DFT results

| Crystal | Space group | Theory | Result |
|---|---|---|---|
| SrSn3Te4 | P4/mmm | DFT-HSE06 | theoretical bandgap energy 0.53 eV |
| Li3CeS3 | R-3 | DFT-r2SCAN | me* (∥ ab) 33 mₑ |
| ScFeRu | Imma | DFT-r2SCAN | number of 3d electrons per scandium atom in filled states 1.9; mean energy of the filled scandium 3d states measured from the Fermi level -1.92 eV; number of 3d electrons per iron atom in filled states 6.7; mean energy of the filled iron 3d states measured from the Fermi level -2.74 eV; number of 4d electrons per ruthenium atom in filled states 7.4; mean energy of the filled ruthenium 4d states measured from the Fermi level -2.64 eV |
| A-type Gd2O3 | - | DFT-r2SCAN | conduction-band density-of-states effective mass 3.3 mₑ; conduction-band effective DOS at 300 K 1.5e+20 cm⁻³; energy separation to the next conduction band of the same spin 0.21 eV; hole effective mass 1.9 mₑ; density-of-states mass md* for holes 2.1 mₑ; effective valence band density of states (300 K) 7.5e+19 cm⁻³ |
| Tl2Zn3TcF12 | R-3m | DFT-r2SCAN | hole eff. mass (ab plane) 29 mₑ; mh* (∥ c) 14 mₑ |
| C15H17N3O | P-1 | r²SCAN+rVV10 | E_hull 164 meV/atom; cohesive energy Ec 4.90 eV/atom; crystallographic density Dx 1.37 g cm⁻³ |
| YNi2Ga | P6_3/mmc | DFT-r2SCAN | mean atomic volume 16.3 Å3/atom |
| La4NiIr3 | Pmm2 | DFT-r2SCAN | C_abs/V of a small sphere in water (400–700 nm) 12 μm²/μm³; C_abs/V of a small sphere in water (700–1350 nm) 3.5 μm²/μm³ |
| MnFeCoSi | F-43m | DFT-r2SCAN | wavelength of the dip in reflectivity 540 nm; reflectance at the local minimum of the reflection spectrum 44 % |
| C10H8I3InO2 | P-1 | r²SCAN+rVV10 | theoretical minimum vertical gap between the valence and conduction bands 2.29 eV; theoretical electronic band gap Eg with SOC included 2.00 eV |
| Ba3Pd4Bi4 | Immm | r²SCAN+rVV10 | D(EF) 0.44 per eV per atom |
| Mg4PdPt2Au | R-3m | DFT-r2SCAN | bare conduction-electron plasma energy Ep 7.30 eV; minimum unscreened ħω_p over polarizations 7.14 eV; ħω of the lowest plasmon 14.76 eV; plasmonic quality factor −ε1/ε2 at 633 nm 1.0; percentage of solar radiation absorbed by an opaque slab 21 %; luminous transmittance of a 10 nm thick film 30 % |